Simulation summary

LDA predicts that TiN on 1.8 nm HfO2 and 0.75 nm SiO2, cap plane with 1 Al and 1 Y, contact plane with 1 Pt has a V_T of 0.159 V, a log₁₀ J_g of -3.57 A/cm², a channel charge density of 8.01 10¹²/cm², a Φ_m,eff of 4.37 eV and an interfacial work of separation of 7.55 J m-2.
drift-diffusion with the PBEsol/HSE06 barrier predicts that the TiC electrode on a bilayer dielectric of 2.5-nm-thick HfO2 and 0.7-nm-thick SiO2 with 2 nitrogen atom(s) in the oxygen plane and 4 gallium atom(s) in the contact plane has a V_T of 0.372 V.